First-principles data

According to r2SCAN shifted to the HSE06 gap, LiRa2AtO6 [Fm-3m, cubic] has a direct-transition absorption coefficient α(589 nm) of 0.00 per μm and a maximum theoretical PV efficiency for a 0.5-micrometer-thick absorber (direct absorption only) of 6.9 %.
According to r2SCAN+rVV10 shifted to the HSE06 gap, Rb4CaU3S12 [Im-3m, cubic] has a direct-transition absorption coefficient α(589 nm) of 34 per μm and a maximum theoretical PV efficiency for a 0.5-micrometer-thick absorber (direct absorption only) of 32.0 %.
At the r2SCAN shifted to the HSE06 gap level, half-Heusler HfRhSb shows a direct-transition absorption coefficient α(589 nm) of 0.00 per μm and a maximum theoretical PV efficiency for a 0.5-micrometer-thick absorber (direct absorption only) of 11.6 %.
At the r2SCAN+U+rVV10 shifted to the HSE06 gap level, Cs2NaVBr6 [Fm-3m, cubic] shows a direct-transition absorption coefficient α(589 nm) of 0.00 per μm and a maximum theoretical PV efficiency for a 0.5-micrometer-thick absorber (direct absorption only) of 7.4 %.
According to r2SCAN shifted to the HSE06 gap, Ba2PdPoO6 [Fm-3m, cubic] has a direct-transition absorption coefficient α(589 nm) of 48 per μm and a maximum theoretical PV efficiency for a 0.5-micrometer-thick absorber (direct absorption only) of 23.1 %.
According to r2SCAN shifted to the HSE06 gap, HgCr2S4 [Fd-3m] has a direct-transition absorption coefficient α(589 nm) of 1.9 per μm and a maximum theoretical PV efficiency for a 0.5-micrometer-thick absorber (direct absorption only) of 22.7 %.
At the r2SCAN shifted to the HSE06 gap level, K4Np3MoO12 [Im-3m, cubic] shows a direct-transition absorption coefficient α(589 nm) of 0.00 per μm and a maximum theoretical PV efficiency for a 0.5-micrometer-thick absorber (direct absorption only) of 13.3 %.
According to r2SCAN+rVV10 shifted to the HSE06 gap, LiAg3TiSe4 [P-43m, cubic] has a direct-transition absorption coefficient α(589 nm) of 0.00 per μm and a maximum theoretical PV efficiency for a 0.5-micrometer-thick absorber (direct absorption only) of 9.7 %.
According to r2SCAN shifted to the HSE06 gap, cubic sodium tetraselenophosphate [I-43m, cubic] has a direct-transition absorption coefficient α(589 nm) of 0.00 per μm and a maximum theoretical PV efficiency for a 0.5-micrometer-thick absorber (direct absorption only) of 3.1 %.
According to r2SCAN shifted to the HSE06 gap, CaMgSi (calcium magnesium silicide) [F-43m, cubic] has a direct-transition absorption coefficient α(589 nm) of 21 per μm and a maximum theoretical PV efficiency for a 0.5-micrometer-thick absorber (direct absorption only) of 16.1 %.
At the r2SCAN+rVV10 shifted to the HSE06 gap level, Ga7AlSb8 [F-43m, cubic] shows a direct-transition absorption coefficient α(589 nm) of 11 per μm and a maximum theoretical PV efficiency for a 0.5-micrometer-thick absorber (direct absorption only) of 27.7 %.
According to r2SCAN+U+rVV10 shifted to the HSE06 gap, Tl6VBr8 [Fm-3m, cubic] has a direct-transition absorption coefficient α(589 nm) of 0.00 per μm and a maximum theoretical PV efficiency for a 0.5-micrometer-thick absorber (direct absorption only) of 4.7 %.
At the r2SCAN+rVV10 shifted to the HSE06 gap level, double perovskite Cs2AgAsCl6 shows a direct-transition absorption coefficient α(589 nm) of 0.00 per μm and a maximum theoretical PV efficiency for a 0.5-micrometer-thick absorber (direct absorption only) of 1.5 %.
According to r2SCAN shifted to the HSE06 gap, NbPtGa [F-43m, cubic] has a direct-transition absorption coefficient α(589 nm) of 28 per μm and a maximum theoretical PV efficiency for a 0.5-micrometer-thick absorber (direct absorption only) of 31.9 %.
According to r2SCAN+rVV10 shifted to the HSE06 gap, Cs2SeBr6 (cesium hexabromoselenate) [Fm-3m, cubic] has a direct-transition absorption coefficient α(589 nm) of 0.00 per μm and a maximum theoretical PV efficiency for a 0.5-micrometer-thick absorber (direct absorption only) of 6.8 %.
At the r2SCAN shifted to the HSE06 gap with spin–orbit coupling level, cubic lithium bismuthide [Fm-3m, cubic] shows a direct-transition absorption coefficient α(589 nm) of 11 per μm and a maximum theoretical PV efficiency for a 0.5-micrometer-thick absorber (direct absorption only) of 1.3 %.
At the r2SCAN shifted to the HSE06 gap level, pyrochlore Gd2Pd2O7 shows a direct-transition absorption coefficient α(589 nm) of 0.00 per μm and a maximum theoretical PV efficiency for a 0.5-micrometer-thick absorber (direct absorption only) of 3.9 %.
According to r2SCAN+rVV10 shifted to the HSE06 gap, Ba2AuSb [Fm-3m] has a direct-transition absorption coefficient α(589 nm) of 34 per μm and a maximum theoretical PV efficiency for a 0.5-micrometer-thick absorber (direct absorption only) of 21.3 %.
At the r2SCAN shifted to the HSE06 gap level, Ra2PmRuO6 [Fm-3m, cubic] shows a direct-transition absorption coefficient α(589 nm) of 0.00 per μm and a maximum theoretical PV efficiency for a 0.5-micrometer-thick absorber (direct absorption only) of 6.7 %.
According to r2SCAN shifted to the HSE06 gap, Na6FeH8 [Fm-3m] has a direct-transition absorption coefficient α(589 nm) of 0.00 per μm and a maximum theoretical PV efficiency for a 0.5-micrometer-thick absorber (direct absorption only) of 2.1 %.
According to r2SCAN shifted to the HSE06 gap, ZnBe3Te4 [P-43m, cubic] has a direct-transition absorption coefficient α(589 nm) of 0.00 per μm and a maximum theoretical PV efficiency for a 0.5-micrometer-thick absorber (direct absorption only) of 4.1 %.
At the r2SCAN shifted to the HSE06 gap level, NaAg3S2 [Fd-3m, cubic] shows a direct-transition absorption coefficient α(589 nm) of 0.12 per μm and a maximum theoretical PV efficiency for a 0.5-micrometer-thick absorber (direct absorption only) of 12.8 %.
According to r2SCAN shifted to the HSE06 gap, CsSn [P-43n, cubic] has a direct-transition absorption coefficient α(589 nm) of 17 per μm and a maximum theoretical PV efficiency for a 0.5-micrometer-thick absorber (direct absorption only) of 29.9 %.
At the r2SCAN+rVV10 shifted to the HSE06 gap level, Fr2LiAmBr6 [Fm-3m, cubic] shows a direct-transition absorption coefficient α(589 nm) of 0.00 per μm and a maximum theoretical PV efficiency for a 0.5-micrometer-thick absorber (direct absorption only) of 8.0 %.
At the r2SCAN+rVV10 shifted to the HSE06 gap level, Hg3Te2Br2 [I213, cubic] shows a direct-transition absorption coefficient α(589 nm) of 0.00 per μm and a maximum theoretical PV efficiency for a 0.5-micrometer-thick absorber (direct absorption only) of 6.5 %.
According to r2SCAN shifted to the HSE06 gap, NaLiTlSb [F-43m, cubic] has a direct-transition absorption coefficient α(589 nm) of 120 per μm and a maximum theoretical PV efficiency for a 0.5-micrometer-thick absorber (direct absorption only) of 21.2 %.
At the r2SCAN shifted to the HSE06 gap level, La2Pd2O7 [Fd-3m] shows a direct-transition absorption coefficient α(589 nm) of 0.00 per μm and a maximum theoretical PV efficiency for a 0.5-micrometer-thick absorber (direct absorption only) of 7.1 %.
According to r2SCAN shifted to the HSE06 gap, ZnBeCr4S8 [F-43m, cubic] has a direct-transition absorption coefficient α(589 nm) of 0.00 per μm and a maximum theoretical PV efficiency for a 0.5-micrometer-thick absorber (direct absorption only) of 11.5 %.
According to r2SCAN shifted to the HSE06 gap, MnV4Se8 [F-43m] has a direct-transition absorption coefficient α(589 nm) of 35 per μm and a maximum theoretical PV efficiency for a 0.5-micrometer-thick absorber (direct absorption only) of 29.8 %.
According to r2SCAN shifted to the HSE06 gap, spinel Lu2MnS4 has a direct-transition absorption coefficient α(589 nm) of 0.00 per μm and a maximum theoretical PV efficiency for a 0.5-micrometer-thick absorber (direct absorption only) of 4.1 %.
At the r2SCAN shifted to the HSE06 gap level, Cu3B7O13I [F-43c] shows a direct-transition absorption coefficient α(589 nm) of 0.00 per μm and a maximum theoretical PV efficiency for a 0.5-micrometer-thick absorber (direct absorption only) of 10.2 %.
According to r2SCAN shifted to the HSE06 gap with spin–orbit coupling, CaTe [Pm-3m] has a direct-transition absorption coefficient α(589 nm) of 6.5 per μm and a maximum theoretical PV efficiency for a 0.5-micrometer-thick absorber (direct absorption only) of 2.5 %.